Ti$_8$C$_5$(01-12) (R-3m) / RPA, on RPBE's structures / adsorption energy of CO in the RPA -3.85 eV
CeHfNi2 (Amm2), (001) surface / RPA, on RPBE's structures / adsorption energy of CO in the RPA -1.82 eV
VO (Pmmn), (010) surface, sites: 1 / RPA, on RPBE's structures / adsorption energy of CO in the RPA -1.20 eV / adsorption energy of H2O in the RPA -0.79 eV / adsorption energy of CO less that of H2O in the RPA -0.41 eV
Er$_2$Os$_2$Al(112) (Immm) / RPA, on RPBE's structures / adsorption energy of CO in the RPA -2.49 eV
HfNb$_3$Ga$_2$C$_2$(0001) (P3m1) / RPA, on RPBE's structures / adsorption energy of CO in the RPA -2.10 eV
LaGeBi(111) (Cmcm) / RPA, on RPBE's structures / adsorption energy of CO in the RPA -0.39 eV
B2 NiGa(110) (Pm-3m), sites: 1 / RPA, on RPBE's structures / adsorption energy of CO in the RPA -0.61 eV
Rh$_3$BSb(001) (P-1) / RPA, on RPBE's structures / adsorption energy of CO in the RPA -1.35 eV